Calculated properties

| formula | space group | method | net magnetization [Bohr magnetons per atom] |
|---|---|---|---|
| TlCoF4 | P4/nmm | r2SCAN+U | 0.00 |